a-Si3N4 surface bearing 4.3 NH2 groups and 4.3 NH groups per nm², reaction Ru(tmm)(CO)3 → Ru(tmm)(CO)2* + CO (Ru(tmm)(CO)3 = tricarbonyl(trimethylenemethane)ruthenium) at a full inhibitor layer of butylamine (bound by BuNH2 → C4H11N*; 1.7 per nm²), less one molecule per cell,, 1.16 nm² slab cell, gas phase at 10 Pa by transition-state theory on ωB97M-V//r2SCAN+rVV10 (remark: not checked against measurements; a lower path may exist; an unconfirmed saddle; its edge-sharing tetrahedra may be unusually reactive; one patch of a glass that a learned potential made; other bonds change too; the slab has a lower form; the top may be a constrained point on the way into the layer; with estimated vibrations) -> log10 of the net rate per site in s⁻¹, ignoring competing reactions (150 °C) -10.1, log10 of the net rate per site in s⁻¹, ignoring competing reactions (250 °C) -8.3, log10 of the net rate per site in s⁻¹, ignoring competing reactions (350 °C) -7.0
non-crystalline SiO2 with 4.1 surface OH groups per square nanometer, reaction O-H* + Hf(NO3)4 → O-Hf(NO3)3* + HNO3 at a full inhibitor layer of bis(dimethylamino)dimethylsilane (bound by SiMe2(NMe2)2 + H* → SiC4H12N* + C2H7N; 2.1 per nm²), 1.45 nm² slab cell, gas phase at 10 Pa by transition-state theory on HSE06-D3(BJ)//r2SCAN+rVV10 (remark: not checked against measurements; from a constrained structure, not a true saddle; one patch of a glass that a learned potential made; the slab has a lower form; with estimated vibrations) -> log10 of the net rate per site in s⁻¹, ignoring competing reactions (150 °C) -9.1, log10 of the net rate per site in s⁻¹, ignoring competing reactions (250 °C) -7.8, log10 of the net rate per site in s⁻¹, ignoring competing reactions (350 °C) -6.9